Calculated properties

| compound | space group | case | theory | remark | result |
|---|---|---|---|---|---|
| diffusion of the pair of substitutional Ag and a vacancy on Ni sites in bulk CsCl-type NiAl | - | - | r2SCAN | not checked against measurements | migration activation energy 2.73 eV |
| HfB2 (hafnium diboride) | P6/mmm | vacancy-assisted molybdenum migration, substituting for Hf, as a complex with a vacant Hf site | PBEsol on r²SCAN geometries | not checked against measurements; a lower path may be missing; activation energies built on it missed their lab check | activation energy for migration within the (001) plane 6.92 eV; E_saddle,max (solute hops) − E_min (solute–vacancy pair) 6.92 eV |
| TaC (tantalum carbide) | Fm-3m | rhenium hopping between interstitial positions | PBEsol on r²SCAN geometries | not checked against measurements | migration barrier in all three dimensions 0.89 eV; solution energy at the highest saddle point, relative to bulk Re 11.64 eV |
| TiSi2 (titanium disilicide) | Cmcm | vacancy-assisted palladium migration, Ti-site substitution plus Ti vacancy, a < c < b cell convention | RPBE on r²SCAN geometries | not checked against measurements; activation energies built on it missed their lab check | migration barrier E_m (∥ [001]) 3.81 eV; upper estimate of the hopping barrier for two-dimensional migration within the (010) plane 4.43 eV; upper limit on the migration energy for diffusion in all three dimensions 5.64 eV; E_saddle,max (solute hops) − E_min (solute–vacancy pair) 3.81 eV |
| TaN | P-6m2 | Ge migration by the interstitial mechanism | RPBE on r²SCAN geometries | not checked against measurements | activation energy for migration within the (001) plane 3.48 eV; upper limit on the migration energy for diffusion in all three dimensions 5.45 eV; solution energy at the highest saddle point, relative to bulk Ge 13.01 eV; true interstitial energy above the ground-state configuration on a host lattice site 2.84 eV; activation energy for migration as a true interstitial, with no stop on a host atom's site 1.30 eV |
| NbAl3 (niobium trialuminide) | I4/mmm | vacancy-assisted zinc migration, substituting for Al, as a complex with a vacant Al site | PBEsol on r²SCAN geometries | not checked against measurements; activation energies built on it missed their lab check | activation energy for migration within the (001) plane 1.08 eV; upper limit on the migration energy for diffusion in all three dimensions 1.25 eV; E_saddle,max (solute hops) − E_min (solute–vacancy pair) 1.08 eV |
| TiAl3 (titanium trialuminide) | I4/mmm | vacancy-assisted molybdenum migration, from substitutional Mo on the Al sublattice plus an Al vacancy, the most stable pair having Mo on an Ti site | optB86b-vdW on r²SCAN geometries | not checked against measurements; a lower, disordered structure isn't counted; an upper bound; activation energies built on it missed their lab check | activation energy for migration within the (001) plane 1.60 eV; upper limit on the migration energy for diffusion in all three dimensions 2.00 eV; E_saddle,max (solute hops) − E_min (solute–vacancy pair) 1.26 eV |
| V2N (divanadium nitride) | P-31m | vacancy-assisted manganese migration, V-site substitutional–vacancy pair, vacancy also on the V site | PBEsol on r²SCAN geometries | not checked against measurements; activation energies built on it missed their lab check | activation energy for migration within the (001) plane 2.37 eV; upper limit on the migration energy for diffusion in all three dimensions 2.70 eV; E_saddle,max (solute hops) − E_min (solute–vacancy pair) 2.26 eV |
| Nb4N3 | I4/mmm | titanium hopping between interstitial positions | optB86b-vdW on r²SCAN geometries | not checked against measurements | activation energy for migration within the (001) plane 2.01 eV; migration barrier in all three dimensions 3.26 eV; solution energy at the highest saddle point, relative to bulk Ti 7.33 eV |
| Ti2CN | I41/amd | palladium hopping between interstitial positions, atomically ordered alloy | r2SCAN | not checked against measurements | migration barrier E_m (∥ [100]) 1.72 eV; migration barrier in all three dimensions 1.97 eV; solution energy at the highest saddle point, relative to bulk Pd 9.96 eV; true interstitial energy above the ground-state configuration on a host lattice site 1.02 eV; activation energy for migration as a true interstitial, with no stop on a host atom's site 0.70 eV |
| diffusion of the pair of substitutional As and a vacancy on Si sites along the (112)[1-10] symmetric tilt grain boundary in C11b WSi2 | - | - | PBEsol | not checked against measurements | ΔE_m ([1-10]) 2.13 eV; ΔE_m ([11-1]) 2.84 eV; lowest-direction migration energy relative to bulk 1.14 eV; migration barrier in the easiest direction minus the bulk's, plus the segregation energy -0.75 eV |
| ZrB2 | P6/mmm | Re migration by the vacancy mechanism, on Zr's site, paired with a vacancy of Zr | RPBE on r²SCAN geometries | not checked against measurements; activation energies built on it missed their lab check | activation energy for migration within the (001) plane 5.66 eV; upper limit on the migration energy for diffusion in all three dimensions 8.02 eV; E_saddle,max (solute hops) − E_min (solute–vacancy pair) 5.66 eV |
| zinc-blende GaSb | F-43m | B migration by the interstitial mechanism, path: the lowest for long-range travel, charge +1 | HSE06 | not checked against measurements | migration barrier E_m 0.88 eV |
| AlTi2N | P63/mmc | vacancy-assisted beryllium migration, substituting for Al, as a complex with a vacant Al site | r2SCAN | not checked against measurements; activation energies built on it missed their lab check | activation energy for migration within the (001) plane 0.79 eV; E_saddle,max (solute hops) − E_min (solute–vacancy pair) 0.76 eV |
| NbN (niobium nitride) | P-6m2 | vacancy-assisted rhenium migration, substituting for Nb, as a complex with a vacant Nb site | r2SCAN | not checked against measurements; activation energies built on it missed their lab check | migration barrier E_m (∥ [001]) 3.17 eV; upper limit on the migration energy for diffusion in all three dimensions 3.42 eV; E_saddle,max (solute hops) − E_min (solute–vacancy pair) 1.63 eV |
| diffusion of the pair of substitutional Mg and a vacancy on Al sites along the Σ5 (310)[001] symmetric tilt grain boundary in CsCl-type IrAl | - | - | RPBE | not checked against measurements | ΔE_m ([001]) 1.56 eV; ΔE_m ([1-30]) 4.36 eV; lowest-direction migration energy relative to bulk -1.00 eV; migration barrier in the easiest direction minus the bulk's, plus the segregation energy -1.06 eV |
| Al3Ni2 | P-3m1 | vacancy-assisted sodium migration, substituting for Ni, as a complex with a vacant Ni site | RPBE on r²SCAN geometries | not checked against measurements; an upper bound; activation energies built on it missed their lab check | activation energy for migration within the (001) plane 2.29 eV; upper limit on the migration energy for diffusion in all three dimensions 3.08 eV; E_saddle,max (solute hops) − E_min (solute–vacancy pair) 1.70 eV |
| Ti3SiC2 | P63/mmc | Be migration by the interstitial mechanism | r2SCAN | not checked against measurements | activation energy for migration within the (001) plane 0.86 eV; upper limit on the migration energy for diffusion in all three dimensions 4.76 eV; solution energy at the highest saddle point, relative to bulk Be 1.22 eV |
| zinc-blende ZnS | F-43m | Li migration by the vacancy mechanism, path: the lowest for long-range travel, on Zn's site, paired with a vacancy of Zn, charge -3 | PBEsol | the pair may not be bound; not checked against measurements | migration barrier E_m 1.16 eV; volume of migration, defined as +∂E_m/∂p -1.5 Å3; strain derivative of the migration barrier for biaxial strain in the (001) plane (tensile positive), minimum over orientations -30 meV/%; maximum ∂E_m/∂ε_biax over orientations, (001) plane, tensile strain positive 77 meV/%; lower limit over orientations of the slope of hopping barrier versus tensile strain, uniaxial loading along [110] -16 meV/%; maximum strain derivative of the migration barrier over orientations, uniaxial stress along [110] (tensile strain positive) 53 meV/% |
| 3C-silicon carbide | F-43m | Vac(Si)-mediated Te(Si) diffusion, path: the lowest for long-range travel, charge +1 | r2SCAN | not checked against measurements | migration barrier E_m 5.65 eV |
| ZrN | Fm-3m | Cd migration by the vacancy mechanism, on N's site, paired with a vacancy of N | PBEsol on r²SCAN geometries | not checked against measurements; activation energies built on it missed their lab check | migration barrier in all three dimensions 3.47 eV; E_saddle,max (solute hops) − E_min (solute–vacancy pair) 2.43 eV |
| VN (vanadium nitride) | P-6m2 | vacancy-assisted osmium migration, V-site substitutional–vacancy pair, vacancy also on the V site | PBEsol on r²SCAN geometries | not checked against measurements; activation energies built on it missed their lab check | migration barrier E_m (∥ [001]) 3.13 eV; upper limit on the migration energy for diffusion in all three dimensions 4.13 eV; E_saddle,max (solute hops) − E_min (solute–vacancy pair) 2.12 eV |
| diffusion of the pair of substitutional Ta and a vacancy on Si sites in bulk tetragonal MoSi2 | - | - | PBEsol | the same calculation in r2SCAN missed its lab check | migration activation energy 1.24 eV |
| TiB2 (titanium diboride) | P6/mmm | beryllium hopping between interstitial positions | PBEsol on r²SCAN geometries | not checked against measurements | activation energy for migration within the (001) plane 0.40 eV; migration barrier in all three dimensions 1.23 eV; true interstitial energy above the ground-state configuration on a host lattice site 0.15 eV; activation energy for migration as a true interstitial, with no stop on a host atom's site 0.25 eV |
| RhAl (rhodium aluminide) | Pm-3m | vacancy-assisted antimony migration, substituting for Al, as a complex with a vacant Al site | PBEsol on r²SCAN geometries | not checked against measurements; an upper bound; activation energies built on it missed their lab check | migration barrier in all three dimensions 2.25 eV; E_saddle,max (solute hops) − E_min (solute–vacancy pair) 2.22 eV |
| alpha-quartz germanium dioxide | - | iron hopping between interstitial positions, path: the lowest for long-range travel along one line, charge +3 | HSE06 | not checked against measurements | migration barrier E_m 0.35 eV; volume of migration, defined as +∂E_m/∂p 6.2 Å3 |
| diffusion of the pair of substitutional S and a vacancy on Si sites along the coincidence interface of tetragonal MoSi2(110) with TiN(001) | - | commensurate 6:12 interface supercell, rotated 1.7°, TiN strained 2.7%/-3.8% | r2SCAN | this method missed its lab check; an idealized interface | ΔE_m ([-111]) 1.75 eV; in-plane hopping barrier perpendicular to [-111] 1.75 eV; lowest-direction migration energy relative to bulk 0.60 eV; migration barrier in the easiest direction minus the bulk's, plus the segregation energy -1.68 eV |
| diffusion of the O interstitial or interstitialcy along the Σ3 (112)[1-10] symmetric tilt grain boundary in rock-salt TiN | - | - | RPBE | not checked against measurements | ΔE_m ([1-10]) 2.02 eV; ΔE_m ([11-1]) 3.80 eV; lowest-direction migration energy relative to bulk 1.14 eV; migration barrier in the easiest direction minus the bulk's, plus the segregation energy -4.01 eV |
| TaB2 | P6/mmm | Re migration by the interstitial mechanism | r2SCAN | not checked against measurements; the ideal crystal is unstable in this method | activation energy for migration within the (001) plane 3.32 eV; upper limit on the migration energy for diffusion in all three dimensions 4.48 eV; solution energy at the highest saddle point, relative to bulk Re 11.63 eV; true interstitial energy above the ground-state configuration on a host lattice site 2.44 eV; activation energy for migration as a true interstitial, with no stop on a host atom's site 1.57 eV |
| AlTi2C | P63/mmc | vacancy-assisted tungsten migration, from substitutional W on the Al sublattice plus an Al vacancy, the most stable pair having W on an Ti site | HSE06 on r²SCAN geometries | not checked against measurements; a hybrid on so coarse a k-mesh is unreliable in a metal; activation energies built on it missed their lab check | activation energy for migration within the (001) plane 1.44 eV; E_saddle,max (solute hops) − E_min (solute–vacancy pair) 1.44 eV |
| Nb2N (diniobium nitride) | P-31m | chromium hopping between interstitial positions | PBEsol on r²SCAN geometries | not checked against measurements | activation energy for migration within the (001) plane 0.74 eV; migration barrier in all three dimensions 0.99 eV; solution energy at the highest saddle point, relative to bulk Cr 6.09 eV; true interstitial energy above the ground-state configuration on a host lattice site 0.04 eV; activation energy for migration as a true interstitial, with no stop on a host atom's site 0.70 eV |
| NbB2 | P6/mmm | Li migration by the vacancy mechanism, on Nb's site, paired with a vacancy of Nb | RPBE on r²SCAN geometries | not checked against measurements; activation energies built on it missed their lab check | activation energy for migration within the (001) plane 5.72 eV; upper limit on the migration energy for diffusion in all three dimensions 8.24 eV; E_saddle,max (solute hops) − E_min (solute–vacancy pair) 1.89 eV |